We ran r2SCAN meta-GGA on melt-quenched amorphous (Ta2O5)0.724(HfO2)0.276 (remark: a learned potential made the glass) and found that its static dielectric constant is 19.5.
When melt-quenched amorphous Ge42Se28S30 (at.%) is calculated with r2SCAN meta-GGA (remark: a learned potential made the glass), the static dielectric constant is 13.7.
When amorphous Si81Ba19 oxide is calculated with r2SCAN meta-GGA (remark: a learned potential made the glass), the static dielectric constant is 5.80.
When amorphous In72Sn16Al12 oxide is calculated with r2SCAN meta-GGA (remark: a learned potential made the glass), the static dielectric constant is 18.1.
When melt-quenched amorphous (TiO2)0.782(Nb2O5)0.149(SiO2)0.069 is calculated with r2SCAN meta-GGA (remark: a learned potential made the glass), the static dielectric constant is 25.4.
We ran r2SCAN meta-GGA on melt-quenched amorphous Ge41Sb13Te25S21 (at.%) (remark: a learned potential made the glass) and found that its static dielectric constant is 26.2.
When melt-quenched amorphous HfO2–ZrO2–TiO2 (78 mol% HfO2, 12 mol% ZrO2, 10 mol% TiO2) is calculated with r2SCAN meta-GGA (remark: a learned potential made the glass), the static dielectric constant is 20.0.
We ran r2SCAN meta-GGA on amorphous Si31Ti11Te58 oxide (remark: a learned potential made the glass) and found that its static dielectric constant is 14.0.